Calculated properties

MgSiO3 in Pbcn (-1.2% biaxial strain in the (001) plane) was studied in DFT (LDA), where its energy relative to the unstrained cell equals 2.741 meV/atom and its mean in-plane stress, positive in tension equals -3.176 GPa.
zinc-blende InP in F-43m (+2.4% uniaxial strain along [001]) was studied in DFT-PBEsol, where its energy relative to the unstrained cell equals 2.664 meV/atom and its uniaxial stress, positive in tension equals 1.438 GPa.
Within CHGNet 0.3.0 (machine-learned potential), ordered Mg0.5Hg0.5F2 in Cmmm, orthorhombic (+1.6% equibiaxial strain in (100)) is found to have an energy relative to the unstrained cell of 3.274 meV/atom and a mean in-plane stress, positive in tension of 2.164 GPa.
AgAsO3 in C2/c, monoclinic (shear strain of +5.4% between the [100] and [010] directions) was studied in rVV10 (remark: doubtful: it includes the strain energy of another functional's geometry), where its energy relative to the unstrained cell equals 0.960 meV/atom.